First-principles data

Calculations on Ce-substituted ZrO2 with the tetragonal P42/nmc structure and an Ce cation fraction of 6.25% (in-plane lattice fixed to the polar phase's (001) plane at -1% biaxial strain, most stable orientation of this phase, one Zr30Ce2O64 special quasirandom structure) with HSE06 on r2SCAN+rVV10 geometries (remark: not checked against measurements) yield a highest filled level relative to the polar Pca21 film's (aligned at the anions) of -0.22 eV and a lowest empty level relative to the polar Pca21 film's (aligned at the anions) of 0.07 eV.

With ωB97M-V//ωB97X-D3(BJ), we obtain for the gas-phase dissociative electron attachment e⁻ + In(NMe2) → In⁻ + NMe2 (remark: not checked against measurements; an atom's spin-orbit lowering may be too small) a thermochemical threshold energy at 0 K of 2.18 eV.